PET-MAD (a learned potential) gives carbon diffusing by the O-Si⁴⁺-O route where SiO2 meets the Si(001) substrate (interface model A, around site 1, Si-O-Si bridging angles 118° and 132°) a total-energy change for the migration step of -0.599 eV and a diffusion barrier of 2.04 eV. r2SCAN (VASP, relaxed) gives O hopping along O-Si⁴⁺-O in amorphous SiO2, model G (around 60: Si-O-Si 130° and 148°) at +3.0% strain a total-energy change for the migration step of -1.35 eV and a diffusion barrier of 1.40 eV. PET-MAD (a learned potential) predicts that Tl hopping along O-Si⁴⁺-O at a thick Si(001)/SiO2 interface, model C (around 30: Si-O-Si 162° and 138°) has a total-energy change for the migration step of -2.76 eV and a diffusion barrier of 0.0115 eV. PET-MAD (a learned potential) gives the B jump across Si(II)-O-Si(IV) bridge no. 21 (bond angle 150°) in model B of the SiO2/Si(001) interface at an applied strain of -1.2% a total-energy change for the migration step of 0.0177 eV and a diffusion barrier of 1.12 eV. HSE06 (VASP, on relaxed structures, test path: True) gives Si hopping along O-Si⁴⁺-O in amorphous SiO2, model B (around 107: Si-O-Si 143° and 138°) at +8.0% strain a total-energy change for the migration step of -2.88 eV and a diffusion barrier of 0 eV.